First-principles data

Q: What does r²SCAN on r²SCAN+rVV10 geometries give for a freestanding (011)-oriented Hf0.5Zr0.5O2 thin film 8 cation layers thick, cut from the ferroelectric orthorhombic Pca2_1 phase (polar axis c, Hf and Zr in alternate planes, 1×2 cell, with 1 × (OH⁻ added on the positive face and H⁺ added on the negative face) per 75 Å² cell) (remark: not checked against measurements; sensitive to the arrangement of H)?
A: The vacuum level difference between the polar faces (positive minus negative) is -0.11 eV.

Q: What does r²SCAN on r²SCAN+rVV10 geometries give for a freestanding (111)-oriented HfO2 thin film 3 cation layers thick, cut from the ferroelectric orthorhombic Pca2_1 phase (polar axis c, with 4 × (O replaced by 2 F) on each face per 45 Å² cell) (remark: not checked against measurements; it may have no barrier to the lower form; only metastable)?
A: The vacuum level difference between the polar faces (positive minus negative) is -0.65 eV.

Task: estimate the LDA on r²SCAN+rVV10 geometries result for a freestanding (011)-oriented ZrO2 thin film 8 cation layers thick, cut from the ferroelectric orthorhombic Pca2_1 phase (polar axis c, with 3 × (O added as a peroxide) on each face per 38 Å² cell) (remark: not checked against measurements).
Answer: vacuum level difference between the polar faces (positive minus negative) -0.96 eV